a free-standing (101) film of 6 cation layers cut from polar orthorhombic (Pca21) ZrO2, polar axis c, with 3 H2O taken up on each face and 1 × (H⁺ taken off on the positive face and H⁺ added on the negative face) per 37 Å² cell by r2SCAN+rVV10 (remark: not checked against measurements) => mean cation Bader charge in cation layer 1 (counted from the polarization's positive face) 2.68 e, mean cation Bader charge in cation layer 2 (counted from the polarization's positive face) 2.69 e, mean cation Bader charge in cation layer 3 (counted from the polarization's positive face) 2.68 e, mean cation Bader charge in cation layer 4 (counted from the polarization's positive face) 2.68 e, mean cation Bader charge in cation layer 5 (counted from the polarization's positive face) 2.68 e, mean cation Bader charge in cation layer 6 (counted from the polarization's positive face) 2.68 e
Pca2_1 HfO2 (001) slab in vacuum (6 cation layers), polar axis along c, uptake of 2 HCl per face per 26 Å² cell, face polarity as cut by r2SCAN+rVV10 (remark: not checked against measurements; the film left that phase as it relaxed, and what it became depends on the search) => mean cation Bader charge in cation layer 1 (counted from the polarization's positive face) 2.61 e, mean cation Bader charge in cation layer 2 (counted from the polarization's positive face) 2.65 e, mean cation Bader charge in cation layer 3 (counted from the polarization's positive face) 2.65 e, mean cation Bader charge in cation layer 4 (counted from the polarization's positive face) 2.65 e, mean cation Bader charge in cation layer 5 (counted from the polarization's positive face) 2.65 e, mean cation Bader charge in cation layer 6 (counted from the polarization's positive face) 2.61 e
Pca2_1 Hf0.5Zr0.5O2 (001) slab in vacuum (2 cation layers), polar c axis, alternating Hf and Zr planes, 2 O per 26 Å² cell on each surface replaced by 2 F apiece, surfaces labeled by the as-cut polarization by r2SCAN+rVV10 (remark: not checked against measurements; the film left that phase as it relaxed, and what it became depends on the search) => mean cation Bader charge in cation layer 1 (counted from the polarization's positive face) 2.77 e, mean cation Bader charge in cation layer 2 (counted from the polarization's positive face) 2.77 e